Computed values

crystal & space group & case & functional & remark & result \\
\hline
B2 ScAl(221) slab & No. 221 & - & r2SCAN+rVV10 & - & work function 3.81 eV \\
HoPO4 & I41/amd & element: P, hole: whole & r2SCAN, with a whole hole & - & first inflection point of the P K-edge with a full core hole 2151.2 eV; full-core-hole first-peak position in P 1s XAS 2151.7 eV; absorption cross-section at the first P K-edge peak with a full core hole 0.595 Mb; energy of the strongest P K-edge peak (full core hole) 2151.7 eV \\
InCrTeO6 & P-31c & - & HSE06, on the structure from r2SCAN & - & ε$_∞$ 4.14 \\
ZnIn$_2$GeN$_4$ & No. 7 & - & r2SCAN meta-GGA & - & incompressibility 160 GPa \\
InAlTe$_3$(130) slab & No. 9 & - & r2SCAN meta-GGA & perhaps lowered by a distortion & surface energy 0.40 J/m2 \\
Na3Zn2SbO6 & C2/m & - & a photodiode's simulation (drift-diffusion, with HSE06's gap and AMSET on r2SCAN's bands) & - & photodiode f$_{3dB}$ 6.52 GHz; bandwidth-efficiency product (BEP) 6.52 GHz; photocurrent density at saturation 476.7 A/cm²; quantum efficiency under 193 nm illumination 100 % \\
MoSe$_2$ & No. 160 & - & full matrix elements in PBEsol, on HSE06's bands & not converged & μ$_n$ computed using full matrix elements 450 cm²/Vs \\
Sc$_2$MoO$_6$ & No. 150 & temperature: 900, bands: hse06, carriers: electrons, doping: 19 & perturbation theory (r2SCAN+U) & - & electronic dielectric constant supplied to AMSET 5.3 \\
Bi$_2$MnSe$_4$ & No. 12 & - & r2SCAN meta-GGA & - & total magnetic moment per atom 0.00 Bohr magnetons per atom \\
CaGaAlSe4 & I-4 & - & r2SCAN+rVV10 & - & total magnetic moment per atom 0.00 Bohr magnetons per atom \\
CuHg$_2$GaS$_4$ & No. 121 & - & HSE06 hybrid DFT & - & theoretical band gap 1.11 eV \\
Ti3C2N & Immm & - & anisotropic Eliashberg theory in r2SCAN & - & anisotropic Migdal–Eliashberg critical temperature T$_c$ (r²SCAN, SOC-corrected where applicable) 0.6 K \\